## ZnNiRhHf (space group I-4m2, #119), Zr atom occupying a Hf lattice site, sublattice concentration 1/8
r2SCAN meta-GGA results
N(E) within ~0.4 eV of E$_F$: 0.367 states/eV per atom

## CrMoAs$_3$P (space group Cm, #8)
HSEsol results
N(E) within ~0.4 eV of E$_F$: 0.145 states/eV per atom
mixing energy relative to MoCrAs$_4$ and MoCrP$_4$ in the Cm structure: -6.959 meV/atom

## Li5CaZn5Sn (space group Cm)
r2SCAN meta-GGA results
remark: doubtful: the cell and its end members may not have kept one structure
mixing energy relative to Ca$_6$Zn$_5$Sn and Li$_6$Zn$_5$Sn in the Immm structure: 38.69 meV/atom

## AlY$_2$LaC (space group P4/mmm, #123), neutral C vacancy, supercell size: 40 atoms, reference: pure elements
r2SCAN meta-GGA results
E$_f$: 1.19 eV

## In3Ga2Al2As7 (space group P1), neutral As-on-Ga antisite (site 2 of 2), 28-atom cell, from the pure elements
r2SCAN+D4 results
E$_f$: 2.26 eV

## Sc6Rh5Ge (space group Immm), (001) surface, 20.5 Å film
r2SCAN meta-GGA results
N(E) within ~0.2 eV of E$_F$: 0.546 states/eV per atom

## ZnPt$_2$ScLa (space group I-4m2, #119), (100) surface plane, 8.1 Å thick film
HSE06 hybrid DFT results
N(E) within ~0.2 eV of E$_F$: 0.521 states/eV per atom

## Zn$_4$Mg$_2$Se$_4$TeS (space group Cm, #8)
GGA-PBEsol results
compression modulus: 58 GPa

## ordered AlP$_{0.25}$As$_{0.5}$Sb$_{0.25}$ (space group I-42m, #121), (100) surface plane, 8.6 Å thick film
SG4 results
E$_{surf}$: 1.06 J/m²

## ErRb$_3$P$_2$O$_8$ (space group P-3m1, #164), Cs atom occupying a Rb lattice site (12-fold site), 16.7% Cs-doped
TPSSh results
remark: doubtful
computed maximum bandgap in the neighbourhood of the Fermi energy: 2.565 eV

## Ag$_3$BaTe$_3$ (space group R-3, #148)
HSE06 hybrid DFT results
N(E) within ~0.4 eV of E$_F$: 0.514 states/eV per atom

## H$_3$OBr (space group R3m, #160), sheet, layer count 2
DFT-LDA results
remark: doubtful
EA: 3.35 eV

## InAu$_2$Hf (space group Fm-3m, #225), Sn atom occupying an In lattice site, sublattice concentration 1/8
HSE06 hybrid DFT results
remark: doubtful
energy of substitution: 0.78 eV

## Si4CGe3 (space group Cm)
GGA-PBEsol results
cell volume per atom: 18.1 Å³/atom

## Sc$_5$GeS$_5$, (100) film, about 11 Å thick, orientation given in the ordered crystal's axes, with yttrium in place of the outermost scandium
GGA-PBEsol results
N(E) within ~0.2 eV of E$_F$: 0.275 states/eV per atom

## In$_2$MgS$_2$Te$_2$ (space group C2, #5)
HSE06 hybrid DFT results
G$_H$: 14.79 GPa
VRH-averaged elastic modulus E: 37.70 GPa
VRH Poisson's ratio: 0.275
polycrystalline longitudinal elastic wave velocity v$_l$: 3.294 km s⁻¹
shear sound speed (polycrystalline): 1.836 km s⁻¹
Debye temperature from elastic wave velocities: 193.8 K

## GaPt$_6$Hf (space group P4/mmm, #123)
GGA-PBEsol results
N(E) within ~0.4 eV of E$_F$: 0.479 states/eV per atom

## K2AuBr5 (space group I4mm)
GGA-PBEsol results
directionally averaged hole effective mass (harmonic mean): 0.323 m_e

## Cu$_3$La$_2$Ge (space group Fmmm, #69), neutral Ge on the Cu site (site 2 of 2), supercell size: 36 atoms, reference: pure elements
PET-OMat-S (machine-learned potential) results
E$_f$: -1.08 eV

## In$_5$AgY$_3$ (space group P31m, #157), neutral In vacancy (9-fold site), supercell size: 27 atoms
r2SCAN meta-GGA results
N(E) within ~0.4 eV of E$_F$: 0.435 states/eV per atom

## ordered Hg$_{0.2}$Zn$_{0.8}$S$_{0.6}$Te$_{0.4}$ (space group Cm, #8), (010) surface plane, 4.1 Å thick film
GGA-PBEsol results
EA: 3.38 eV

## TiNbCo6 (space group P-6m2), neutral Nb-on-Co antisite (site 1 of 2), 24-atom cell
GGA-PBEsol results
average outward breathing displacement of the defect's nearest neighbours: 0.069 angstrom
largest displacement magnitude among host-lattice atoms: 0.189 angstrom

## Fe$_4$ScP$_2$ (space group P4$_2$/mnm, #136), Cu atom occupying a Fe lattice site, sublattice concentration 1/16
MACE-MPA-0 (machine-learned potential) results
energy of substitution: 0.70 eV

## Pt$_5$Ti (space group Cmmm, #65), (100) surface plane, 3.9 Å thick film
TM results
N(E) within ~0.2 eV of E$_F$: 0.677 states/eV per atom